The etch step (*O)SiF3 + CF2(g) → SiF3-CF2-*O (CF2 inserting into the Si-O back bond; once the site has reacted with 1 HF) on OH-terminated α-quartz SiO2(0001) (9.7 geminal silanols/nm²) (in-plane supercell area: 1.44 nm2) was studied in r2SCAN+rVV10, where its Bader atomic charge of the reacting oxygen atom in the transition-state structure equals -1.48 e, its Bader atomic charge of the reacting silicon atom in the transition-state structure equals 3.37 e and its Bader atomic charge of the reacting carbon atom in the transition-state structure equals 1.18 e.
BBB(ads) → B2(ads) + B(ads) on NiAl(110) with mixed Al/Ni termination was studied in rev-vdW-DF2 (remark: not checked against measurements; the surface itself rearranges), where its ΔEr (each adsorbed species calculated separately) equals 0.08 eV.
Within DD-RSH-CAM, Re on Si's site in 4H-SiC (space group P63mc) (on the 2b site with 4 C neighbours at a mean 1.89 Å) (remark: a charge may not be stable) is found to have a highest stable charge state of 2 e.
Within RPBE on rescaled PBEsol geometries, a freestanding [2-1-10]-oriented nanowire, 0.98 nm in diameter, of Co (space group P6_3/mmc, #194) (18-atom repeat unit) (remark: a lower magnetic state may have been missed) is found to have a maximum magnetic moment per atomic site of 1.83 μ_B, an algebraically smallest magnetic moment on any atom (largest moment defined as positive) of 1.60 μ_B and a net total of the atom-resolved magnetic moments (18-atom cell) of 31.53 μ_B.
Within DFT-r2SCAN, Ga substituting for Ba (Ga_Ba) in tetragonal perovskite BaTiO3 (remark: the perfect host is probably unstable at 0 K) is found to have an unpaired-electron count n_unp at a net charge of +1 of 0.0, an unpaired-electron count n_unp at a net charge of 0 of 1 and an unpaired-electron count n_unp at a net charge of -1 of 0.0.
gaseous Nb(NH2)2 (name: diamidoniobium) was studied in binary-encounter-Bethe (BEB) theory on Hartree-Fock orbitals with an ωB97M-V threshold (remark: not checked against measurements; Hartree-Fock's electronic state may differ from DFT's), where its total electron-impact ionization cross section at 8 eV equals 0.299 Å², its total electron-impact ionization cross section at 10 eV equals 0.955 Å², its total electron-impact ionization cross section at 12 eV equals 1.89 Å², its total electron-impact ionization cross section at 15 eV equals 3.35 Å², its total electron-impact ionization cross section at 20 eV equals 5.64 Å² and its total electron-impact ionization cross section at 30 eV equals 8.49 Å².
the H-transfer step from adsorbed CH3CHCHC to the Rh(111) surface, CH3CHCHC* → CH2CHCHC* + H* was studied in rev-vdW-DF2 (remark: this method missed its lab check), where its activation energy from the adsorbed reactant equals 0.42 eV.
Within HSE06 on r2SCAN geometries, an O atom (bonded to 3 In and 1 Zn; 2.95 Å from the defect) at interstitial H (charge +1; as a hydroxyl; nearest metals Zn at 2.5 Å, Ga at 2.7 Å, In at 2.8 Å, Zn at 2.9 Å and Zn at 3.0 Å) in amorphous InGaZnO4 of low density (5.53 g/cm³) (remark: such values missed their lab check; a learned potential made the glass) is found to have a ¹⁷O NMR quadrupolar coupling parameter C_Q of -2.80 MHz.
Within r2SCAN+rVV10 + transition-state theory with a kT/h prefactor, V_O near the interface of an amorphous Al2O3 layer on bixbyite In2O3(001) (4.7 Å into the bixbyite In2O3 from interface 1, total charge 0, reaction: the O vacancy + H2 → 2 H on its cations) (remark: one path at one site in one model; an end point may not be fully relaxed; not checked against measurements) is found to have a log10 of the ZPE-corrected reverse rate constant in s⁻¹ at 125 °C of -2.8 and a log10 of the ZPE-corrected reverse rate constant in s⁻¹ at 400 °C of 3.8.
An interstitial Mn atom (Mn_i) in zinc-blende Ge0.5Si0.5 (each chemical potential set to the energy per atom of the pure element) was studied in r2SCAN with HSE06 band edges (remark: a lower state may be missing; not checked against measurements), where its formation energy with the Fermi level at midgap equals 1.78 eV and its lowest-formation-energy charge state at midgap equals 1 e.
the reaction C2H5* → CH3* + CH2* on Si-terminated PtSi(011) (axes b < a < c) was studied in r2SCAN+rVV10//rev-vdW-DF2 (remark: not checked against measurements), where its ΔEr (each adsorbed species calculated separately) equals 0.22 eV.
Within PBEsol on rescaled r2SCAN geometries, a free-standing (10-10) slab, 0.7 nm thick, of Ru (space group P6_3/mmc, #194) (conduction along [1-210] at 300 K, 6 layers of atoms, each face ending in Ru and cut 0.78 Å above the layer beneath) (remark: not checked against measurements; functionals differ widely on its moments) is found to have a G_ball/W (ΔEF = -0.2 eV) of 14.8 G₀/nm, a G_ball/W (ΔEF = -0.1 eV) of 16.1 G₀/nm, a G_ball/W (ΔEF = +0.1 eV) of 15.1 G₀/nm and a G_ball/W (ΔEF = +0.2 eV) of 14.3 G₀/nm.
Within PBE0-D3(BJ)//ωB97X-D3(BJ), the gas-phase dissociative electron attachment e⁻ + SOF4 → SF4 + O⁻ (remark: not checked against measurements) is found to have an Eth (thermochemical, 0 K) of 2.29 eV.
gaseous c-C3F6 (name: hexafluorocyclopropane) was studied in PBE0-D3(BJ)//ωB97X-D3(BJ), where its vertical IP equals 11.91 eV.
Within r2SCAN with HSE06 band edges, F substituting for O (F_O) in zircon-type HfSiO4 (best-case growth conditions for incorporation, μ_F = -4.45 eV and μ_O = -4.53 eV with the elemental standard states as zero) (remark: not checked against measurements) is found to have a defect formation energy at the valence band maximum (q = +1) of -3.27 eV, a defect formation energy at the valence band maximum (q = -1) of 7.54 eV and a formation energy with the Fermi level at midgap of 0.35 eV.
An O atom (of a hydroxyl; neighbours Zn at 1.98 Å (which has 4 O), In at 2.17 Å (5 O), Zn at 2.33 Å (5 O); H at 0.996 Å; 1.0 Å from the defect) at interstitial H (charge +1; as a hydroxyl; nearest metals Zn at 2.5 Å, In at 2.6 Å, Zn at 2.6 Å, Zn at 2.6 Å and Zn at 2.6 Å) in amorphous InZnO_x (In/Zn = 1/3) (spectral broadening 1 eV, measured ZnO peak used as the energy calibration standard) was studied in r2SCAN with half a core hole (remark: such values missed their lab check; a learned potential made the glass), where its X-ray absorption onset E_onset at the O K edge (0.25 Mb criterion) equals 533.43 eV, its absorption-weighted mean photon energy ⟨E⟩ at the O K edge from 528 to 548 eV equals 539.93 eV, its oxygen K-edge absorption peak energy (1st of 2 peaks) equals 535.2 eV and its absorption peak position E_peak at the O K edge (peak 2 of 2) equals 540.1 eV.
One carbon atom captured by a single vacancy in Cu (space group Fm-3m, #225) (C coordination: 5 Cu, incl. E_f(vacancy), C source: CH4, H2 released) was studied in RPBE on rescaled r2SCAN geometries (remark: not checked against measurements), where its heat of solution without zero-point correction equals 4.91 eV and its solution energy with zero-point vibrational energy (ZPVE) evaluated at the r2SCAN level equals 4.35 eV.
the asymmetric Σ27 35.4° (1 -4 1)/(-11 -4 5) GB in CsCl-type RuAl with Ru on Al sites (lowest-energy configuration found, 7.06 antisites/nm²) was studied in r2SCAN + Landauer transport (remark: this method missed its lab check on pure metals' clean boundaries; without spin, though a magnetic state lies lower), where its RA equals 1.95 fΩ m², its 1 − T̄ for electrons incident from the (1 -4 1) grain (T̄ = mean transmission probability) equals 71.7 %, its 1 − T̄ for electrons incident from the (-11 -4 5) grain (T̄ = mean transmission probability) equals 72.8 % and its specific Landauer conductance (per unit area) equals 0.3699 ×10¹⁵ S/m².
The reaction Ga(CH3)3(g) + NH2* → NH(Ga(CH3)2)* + CH4(g) (exchange with a surface group; the two bonds swap partners) at a surface Ga atom on otherwise H-covered GaN(0001) (H on three top atoms in four, a neighbouring Ga bears H, 1.05 nm² cell) was studied in RPBE//r2SCAN+rVV10 (remark: not checked against measurements; other bonds change too; the surface rearranged as it relaxed), where its E_act, measured from the start of the reaction coordinate equals 2.21 eV, its relative energy of the transition state (zero = separated reactants) equals 1.43 eV and its energy barrier of the reverse surface reaction, from adsorbed products equals 1.51 eV.
Within DFT-r2SCAN, a Zn atom (bonded to 4 O; to 5 O without the defect; 2.29 Å from the defect) at an O vacancy (charge +2; the missing O was bonded to 1 In, 1 Ga and 2 Zn; nearest metals Zn at 2.0 Å, Zn at 2.3 Å, In at 2.6 Å, Ga at 2.9 Å and Ga at 3.2 Å) in a-InGaZnO (In:Ga:Zn = 5:1:3) (remark: not checked against measurements; a learned potential made the glass; includes a lasting rearrangement of the glass; without the cell's charged background, about 0.2 eV higher per unit of positive charge; with the core hole its sign may differ) is found to have an initial-state contribution to the Zn 1s binding energy shift from the average over Zn atoms in the defect-free film of -0.16 eV and an initial-state zinc 1s core-electron binding energy minus that of the same atom without the defect of 0.40 eV.
The N-vacancy pair (N_O–V_O) in ordered Hf0.5Zr0.5O2 (space group Pc, #7) (polar orthorhombic phase, Hf and Zr in alternate (001) planes, charge +1, on the O site with 2 Hf at 2.04 to 2.13 Å and 1 Zr at 2.17 Å and the O site with 2 Hf at 2.13 to 2.25 Å and 2 Zr at 2.13 to 2.26 Å, atom: N with 2 Hf at 2.06 to 2.26 Å, 2 Zr at 2.13 to 2.23 Å and 3 O at 2.59 to 2.67 Å, part of the defect) was studied in DFT-r2SCAN, where its QTAIM atomic charge of N in the ground state equals -1.71 e.
Within RPBE ΔSCF on r2SCAN+rVV10 geometries, a surface Ti atom (bonded to 5 N, and to O of the adsorbate; 0.2 Å above the adsorbate-free surface's top heavy atom) beside the adsorbed product of the step MoO2Cl2 → MoO2Cl* + Cl* on clean (100) surface of TiN (coverage 0.86 × 10¹⁴ cm⁻²) (remark: its lab check passed, but had no case like this; the product may have lower forms) is found to have an EB(Ti 2p3/2) − EB(substrate Ti 2p3/2) of 0.55 eV.
The etch step (*NH)(*O)SiF2 + HF(g) → (*O)SiF3···*NH2 (HF adding across the Si-N back bond; once the site has reacted with 1 HF) on a-Si2N2O (1.7 NH2 nm⁻², 3.4 OH nm⁻², 3.4 NH nm⁻²) (on the Si atom with Si–F (1.58, 1.60 Å), Si–O (1.62 Å) and Si–N (1.68 Å) bonds in the starting structure, 1.18 nm² per cell) was studied in RPBE//r2SCAN+rVV10 (remark: r2SCAN+rVV10 missed its lab check on barriers; a higher saddle may lie on the way; its edge-sharing tetrahedra may be unusually reactive; one patch of a glass that a learned potential made; one site of one small amorphous model; the surface is metastable, as it has a lower form), where its intrinsic activation barrier (referenced to the adsorbed reactants) equals 1.30 eV, its transition state energy ETS referenced to the free reactants equals 0.85 eV and its reverse barrier equals 0.72 eV.
Within LC-ωPBE-D3(BJ)/SMD//B3LYP-D4 with no outer waters, the aqueous conversion of [Co(C2H4O7P2)(H2O)3]⁻ (octahedral, quintet, ligand bound by 1 alcohol O and 2 phosphoryl O, protonated at phosphoryl O) to [Co(C2H4O7P2)(H2O)4]⁻ (octahedral, singlet, ligand bound by 2 phosphoryl O, protonated at alcohol O) (balanced by liquid water; ligand, in any protonation state: 1-hydroxyethane-1,1-diphosphonate) (remark: not checked against measurements; a ligand is largely a radical, so the oxidation state is only formal) is found to have a standard Gibbs energy change (ΔG°, 25 °C) of 34.8 kJ mol⁻¹.